Compound  Symmetry  Method  Remark  Bulk modulus [GPa]
Ba4PBiO  I4mm  PET-OMAD-S (machine-learned potential)  -  34
FeGaMg  I4mm, #107  r²SCAN  not the ground state; doubtful  54
TaRhRuCu  F-43m  PET-OMat-S (machine-learned potential)  -  214
Y3GeTe2  P-3m1  PET-OMAD-S (machine-learned potential)  -  64
CdPtV6  Pm-3, #200  GGA-PBEsol  -  202
Ag2AlInSe6Zn2  P1, #1  GGA-PBEsol  -  59
YSi2TaO8  I-4m2  MACE-MPA-0 (machine-learned potential)  -  194
La2NSnY  P4/mmm, #123  GGA-PBEsol  -  82
Y3Tl3ZrTe8  R-3m  GGA-PBEsol  -  31
TaHfMo2P4  Pmm2  GGA-PBEsol  -  203
CuZn3  Pmmm, #47  PET-OMAD-S (machine-learned potential)  -  101
Ag4BaS4Sr  C2/m, #12  HSE12  -  56
Sc2Se3  P21/m, #11  GGA-PBEsol  -  43
CO4Si  C2221, #20  r²SCAN  -  61
PtZn2Zr  Cmcm, #63  GGA-PBEsol  -  142
Al2In3P2Sb3  R3m, #160  PET-MAD-S 1.6 (machine-learned potential)  -  54
MgSc2Ta  Cmmm  GGA-PBEsol  -  66
GeLaNb  P4/nmm, #129  GGA-PBEsol  -  77
Bi2In2Se5  P-3m1, #164  rVV10  -  43
Fr2Li3I4Br  C2/m  PET-MAD-S 1.6+D3(BJ) (machine-learned potential)  -  15
AgHf4N2S  P-6m2, #187  PET-OMat-S (machine-learned potential)  -  151
LaNi2ScSn2  P-3m1, #164  MACE-MPA-0 (machine-learned potential)  -  84
CdTaTi  P4/nmm, #129  MACE-MPA-0 (machine-learned potential)  -  92
N2OSiZr  Cc, #9  PET-OMAD-S (machine-learned potential)  -  148
PdPtAgAl  I4/mmm  GGA-PBEsol  -  173
MgTe  Fm-3m  r²SCAN  -  51
BaCa3O4  P63/mmc, #194  rigid-ion Morse (force field)  -  85
N2WZr  P-6, #174  PET-MAD-S 1.6 (machine-learned potential)  -  282
In5Ga2P7  I-4m2  GGA-PBEsol  -  71
AgAsCl6Rb  C2, #5  GGA-PBEsol  -  12
Cu2Ag2Al  I4/mmm  GGA-PBEsol  -  132
Hg6S2Se3Te  P1, #1  GGA-PBEsol  -  52